Q: What does MS2 give for Ni3Sr2 (P-3m1, no. 164)?
A: The density of electronic states g(E) within roughly 0.2 eV on either side of the Fermi level is 0.791 states/eV per atom.

Task: estimate the DFT (r2SCAN) result for CuGa6La (P4/mmm, no. 123) (lattice fixed to that of LaAgGa6).
Answer: electrical resistivity at 300 K 22 micro-ohm cm

Q: What does hybrid DFT (HSE06) give for Cs2HgPbSe4 (I-4, no. 82)?
A: The mean atomic volume is 38 Å^3/atom.

Q: What does TASK give for BCuOSe (Cc, no. 9)?
A: The calculated bandgap is 1.8 eV.

Task: estimate the EAM (force field) result for Mo5Ti (P-1, no. 2).
Answer: mean atomic volume 16 Å^3/atom

Task: estimate the DFT (PBEsol) result for Be2CdTe4Zn (P3m1, no. 156).
Answer: calculated minimum vertical band gap 1.382 eV

Q: What does DFT (r2SCAN) give for ZrIrPtZn (I-4m2)?
A: The formation energy is -0.9 eV atom⁻¹.

Task: estimate the hybrid DFT (HSE06) result for AlHfPd2Sr (I-4m2, no. 119).
Answer: density of electronic states g(E) within roughly 0.2 eV on either side of the Fermi level 0.726 states/eV per atom

Q: What does TM give for Al4CuO8Sc (R3m, no. 160) (remark: doubtful)?
A: The harmonic mean of the directional hole effective masses is 5.151 m0.

Task: estimate the MS2 result for BaSrGe (F-43m) (on the lattice of BaSrSi).
Answer: calculated bandgap 0.2 eV

Q: What does DFT (r2SCAN) give for Mg3O7Zn4 (R3m, no. 160)?
A: The mean atomic volume is 12 Å^3/atom.

Task: estimate the hybrid DFT (HSE06) result for HfMgZn2 (Fm-3m, no. 225) (lattice fixed to that of MgTiZn2).
Answer: calculated bandgap 0.0 eV

Task: estimate the DFT (r2SCAN) result for ordered Cd0.25Zn0.75Te (R3m, no. 160).
Answer: lowest zone-center optical phonon frequency (negative if imaginary) 28.65 cm⁻¹, Tr(κ_L)/3 at 300 K 6.644 W/mK, κ_L perpendicular to c at 300 K 7.328 W/mK, c-axis κ_lat at 300 K 5.274 W/mK and directionally averaged lattice thermal conductivity at 300 K without isotope scattering 6.835 W/mK

Q: What does DFT (r2SCAN) give for C3Nb2TaW3 (P3m1, no. 156)?
A: The mean atomic volume is 13 Å^3/atom.

Q: What does hybrid DFT (HSE06) give for AlO4P (P21, no. 4)?
A: The a-axis length is 5.082 angstrom, the unit-cell edge length b is 8.450 angstrom, the unit-cell edge length c is 5.140 angstrom, the theoretical density is 2.110 g cm⁻³, the mean nearest-neighbour distance is 1.555 angstrom and the conventional unit-cell parameter β is 119.6 deg.
Measurements on AlO4P (phase not stated) find a density of 2.57 g/cm³ (single crystal).

Q: What does PET-OMAD-S (machine-learned potential) give for AgAl3Ti4 (I4/mmm, no. 139)?
A: The mean atomic volume is 16 Å^3/atom.